Calculated properties

Calculations on a (001)-oriented surface of anti-Ruddlesden-Popper Na4OI2 (I termination above Na) with r2SCAN meta-GGA yield an outer atoms move out from slab middle (I) of 0.06 Å.
Calculations on the In_{Ag} defect in cubic spinel AgIn5S8 [F-43m] with r2SCAN with HSE06 band edges (remark: further charges may be stable; Its formation energy is below zero at every Fermi level, so either the crystal takes up this defect in bulk, or a competing phase that would limit it isn't listed) yield a transition level above valence band (+2/+1) of 0.90 eV, a transition level below conduction band (+2/+1) of 0.05 eV, a transition level above valence band (+1/0) of 0.94 eV and a transition level below conduction band (+1/0) of 0.01 eV.
Calculations on a dilute P solute in CrNiSi [Pnma] with r2SCAN meta-GGA (remark: it replaces Si) yield a heat of solution at saturation of 0.05 eV and a change of volume of -1.2 Å³ per solute atom.
Calculations on a configurationally random alloy of LaCu0.75Al0.25O3 [R-3c] with r2SCAN meta-GGA yield a mean nearest neighbour distances (Cu–O) of 1.95 Å and a mean nearest neighbour distances (Al–O) of 1.91 Å.